Computed values

amorphous indium gallium oxide with an atomic In:Ga ratio of 2:1, In atom (with a share of the trapped electrons; neighbours O at 2.12, 2.19, 2.25 and 2.57 Å; nearest metal In at 2.81 Å; 5.16 Å from the defect) at interstitial H (charge -1; as a hydroxyl; nearest metals Ga at 2.4 Å, In at 2.6 Å, Ga at 2.8 Å, In at 3.0 Å and In at 3.1 Å) by LAK on r2SCAN geometries (remark: such values missed their lab check, which had only other elements; a learned potential made the glass; metals trap two of the electrons, and in HSE06 such forms are almost never as stable as charge +1) → ¹¹⁵In C_Q -423 MHz, asymmetry ηQ of the quadrupole coupling tensor 0.25
cubic ZrN (Fm-3m), vacancy-mediated migration of Bi, on the Zr sublattice, in a pair with one Zr vacancy by PBEsol on r2SCAN geometries (remark: the same calculation in r2SCAN missed its lab check) → extrinsic diffusion activation energy (fixed vacancy concentration) 4.08 eV
cubic Al (Fm-3m), kink in a close-packed, triangular-microfaceted step of type B bounding the (111) terrace, stepped and kinked (9 11 5) surface, not reconstructed, inter-kink distance = 7.1 Å, terrace width = 8.2 Å, at the Al site coordinated by 10 atoms within 3.41 Å by PBEsol → outward displacement from the bulk position normal to the vicinal surface 0.18 Å, average change from bulk in the lengths of bonds to neighboring atoms 0.8 %
Fe adatom on Cu(110) by RPBE (remark: the same calculation in r2SCAN+rVV10 missed its lab check on metal adatoms; the adatom is metastable, as it's lower once it enters or rearranges the surface) → Ead, free-atom reference (negative for exothermic adsorption) -2.952 eV
monoclinic HfO2, complex of a Ti dopant on a Hf site and a Mg dopant on a Hf site (Ti_Hf–Mg_Hf), spin magnetic moments of 0 and 1 μB in charge states 0 and -1, respectively, metastable in charge state 0 by HSE06 (remark: may be a broken-symmetry spin state; one charge is never the lowest (negative U); the host also self-traps holes; such energies were too low in their lab check) → E_abs for hole photoemission to the valence band from q = 0 (vertical) 1.64 eV
the gas-phase ligand exchange WH(CH3)5 + AlH3 → WH2(CH3)4 + AlH2(CH3) by r2SCAN-D4//ωB97X-D3(BJ) (remark: not checked against measurements; the saddle lies below the separated products) → ΔH‡(298 K) relative to separated reactants on the singlet surface -121.2 kJ mol⁻¹
gas-phase reaction of (η5-C5H5)Ni(NO) with HCOOH to form Ni(HCOO)(NO) and C5H6 by ωB97X-D3(BJ) → length of the new hydrogen–carbon bond in the second reaction product 1.11 Å, Mayer bond order between the newly bonded H and C atoms in the second product 0.92
rearranged form of bare C54-TiSi2(001), after adsorbing 11.5 I per nm², reaction I(g) → I(surface), 1.57 nm² cell by r2SCAN+rVV10 (remark: not checked against measurements; a rebuilt layer, which a real surface needn't reach) → coverage-averaged reaction energy, 0 → this coverage -2.33 eV
α-cristobalite SiO2(101) with 4.9 Q³ silanols/nm², O atom (in ClOV; bonded to V; accepting an H bond from O) of the adsorbed product of the step O-VOCl2* + H → O-VOCl* + HCl (earlier: VOCl3 binds at O-H and loses Cl as HCl), at a coverage of 0.61/nm² by PBEsol ΔSCF on r2SCAN+rVV10 geometries (remark: its lab check passed, but had no case like this; the product may have lower forms) → O 1s core-level binding energy (CLBE, from the surface's pre-adsorption vacuum level, aligned to one measured peak) 536.88 eV, O 1s relative binding energy (substrate line set to zero) -1.06 eV
O_i near the a-Al2O3/a-InGaZn4O7 interface, 0.7 Å into the amorphous Al2O3 from interface 1, bonded to 1 Al + 3 Zn at charge +1, bonded to 1 Al + 1 Ga + 1 Zn at charge -2 by HISS (remark: one site in one model; the defect moves or rebonds away from this site; not converged with the cell's size; the same calculation in HSE06 missed its lab check) → U_eff (q = -1) -0.71 eV
cubic Mo3Si (Pm-3n), Nb dopant on a Si site (Nb_Si), Δμi ≤ 0 and vacancy E_f ≥ 0 as the only bounds on the rich limits, no limits from other compounds by RPBE on r2SCAN geometries (remark: not checked against measurements) → dissolution energy of Nb from bulk Nb (Mo-rich) 0.86 eV, dissolution energy of Nb from bulk Nb (Si-rich) 2.08 eV
TiN(111) with a complete NH monolayer at the would-be N positions, Cl atom (bonded to Al; accepting 2 H bonds from N) of intact adsorbed AlMe2Cl, at a coverage of 1.08/nm² by r2SCAN ΔSCF on r2SCAN+rVV10 geometries (remark: not checked against measurements; an idealized termination; a bond of the surface opens; the hole is probably overscreened in this small cell) → core-level Cl 2p3/2 binding-energy shift (relative to Cl bonded to Al in gaseous AlMe2Cl, after adding the adsorbate-free surface's work function) -4.08 eV, final-state (screening) part of the Cl 2p3/2 shift (relative to Cl bonded to Al in gaseous AlMe2Cl, after adding the adsorbate-free surface's work function) -1.83 eV